Calculated properties

With a mean-field microkinetic model on rev-vdW-DF2 (worse than guessing on published processes), we obtain for thermal ALD of Mo on Mo(110) from MoO2F2, then CH3OH (doses: 10 Pa for 2 s then 100 Pa for 10 s, with 5 s purges) (remark: this model missed its lab check; saturation is unsure, as dense layers rebuild the surface; no growth of Mo, with solid C favoured; that may be false, as this functional puts deposition too far uphill) a net Mo GPC at 200 °C of 0.00 atoms/nm².

Calculations on an O atom (bonded to 2 In and 1 Zn; 3.81 Å from the defect) at an O vacancy holding two H (charge +2; as one H on metal and a hydroxyl; the missing O was bonded to 2 In, 1 Ga and 1 Zn; nearest metals Ga at 1.9 Å, In at 2.2 Å, In at 2.6 Å, Zn at 2.6 Å and Zn at 3.5 Å) in low-density amorphous InGaZnO4 (4.75 g/cm³) with r2SCAN (remark: not checked against measurements; a learned potential made the glass; without the cell's charged background, about 0.2 eV higher per unit of positive charge; with the core hole its sign may differ) yield an initial-state oxygen 1s core-electron binding energy minus its mean value in the film without defects of 0.15 eV and an O 1s binding energy shift without final-state effects, relative to the same atom in the absence of the defect of 0.29 eV.

With HSE06 on r2SCAN+rVV10 geometries, we obtain for Si-alloyed polar Pca2₁ ZrO2 with Si on 6.25% of cation sites (no applied stress, Zr30Si2O64 quasirandom supercell (one configuration), homogeneous reversal via polar-spacer layer interchange) a calculated energy gap (at the transition state) of 5.49 eV.

Calculations on the reaction AsH2* → AsH* + H* (decomposition of an adsorbed fragment; the group's H moves to a surface As atom that is three or more bonds from its site, and its As atom bonds to a surface As atom that is three or more bonds from its site) at two bonded surface atoms (Ga-AsH2 and As-H) on otherwise clean GaAs(110) surface (surface supercell of 1.35 nm²) with transition-state theory on HSE06-D3(BJ)//r2SCAN+rVV10 (remark: r2SCAN+rVV10 missed its lab check on barriers; a lower path may exist) yield a log k (base 10, s⁻¹), 400 °C of 0.1, a log k (base 10, s⁻¹), 550 °C of 2.4 and a log k (base 10, s⁻¹), 700 °C of 4.0.

With r2SCAN, we obtain for interstitial copper in YAG (Y3Al5O12) (remark: this charge state isn't settled) a Bader charge of the Cu atom in charge state +3 of 1.28 e.

With r2SCAN+rVV10, we obtain for polar orthorhombic (Pca21) Hf0.5Zr0.5O2 with Ga on 6.25% of the cation sites and compensating vacancies on 1.56% of the O sites ((001) film, +2% biaxial strain, one Hf15Zr15Ga2O63 SQS) a mass per unit volume of 7.855 g cm⁻³ and an effective phonon frequency of the polar modes of 273 1/cm.

Calculations on a bismuth-on-silicon substitution in beta-Si3N4 with HSE06 yield a shortest Bi–N separation, defect charge -3 of 2.21 Å and a Bi displacement from the ideal lattice site, charge state -3 of 2.07 Å.

With HSE06 on r2SCAN geometries, we obtain for an O atom (bonded to 1 In, 1 Ga and 1 Zn at 1.86 to 2.12 Å) in amorphous multicomponent oxide with In, Ga and Zn cations in a mole ratio of 1:3:2 (defect-free, melt-quenched sample 4) (remark: such values missed their lab check; a learned potential made the glass; the sign means little, as η is near 1) a ¹⁷O quadrupolar coupling constant C_Q of 6.01 MHz.

With scalar-relativistic ωB97M-V, we obtain for an isolated pair of neutral Mn and Ag atoms (lowest electronic state found, relative to the separate atoms) (remark: not checked against measurements) an interatomic potential energy U(r) at r = 2 Å of 1.224 eV, an interatomic potential energy U(r) at r = 2.2 Å of -0.070 eV and an interatomic potential energy U(r) at r = 2.4 Å of -0.597 eV.

With ωB97X-D3(BJ), we obtain for gaseous SiPhCl3⁻ (doublet, anion of: trichloro(phenyl)silane) a min. Hirshfeld spin on one Cl atom of 0.04 and a maximum Hirshfeld spin population ρs(Cl) of 0.18.

Calculations on polar orthorhombic (Pca21) ZrO2 with Ga on 6.25% of the cation sites, Sc on 6.25% of the cation sites and compensating vacancies on 3.12% of the O sites (stress-free, one quasi-random Zr28Ga2Sc2O62 cell, single domain, axis 1 the long one and 3 along the polarization as counted from fluorite) with r2SCAN+rVV10 (remark: not checked against measurements; the polar phase is strongly distorted; uncertain, as one strain is very soft; functionals disagree widely) yield a 33 component of the piezoelectric strain tensor d of -3.7 pm/V.

Calculations on InMe3 adsorbed on hydroxylated monoclinic HfO2(001), with 7.6 bridging OH per nm² (coverage 0.95 per nm², intact) with r2SCAN+rVV10 yield a sum of the net atomic Bader charges over the adsorbate of -0.03 e and an E_vac(after adsorption) − E_vac(before adsorption) of 0.19 eV.